Simulation summary

MACE-MPA-0 (machine-learned potential) gives Mg2SnZnO4 in P4/mmm (remark: doubtful: the cell and its end members may not have kept one structure) an alloy formation enthalpy from the Pm-3m parent compounds Mg3ZnO4 and Sn3ZnO4 of 166.3 meV atom⁻¹.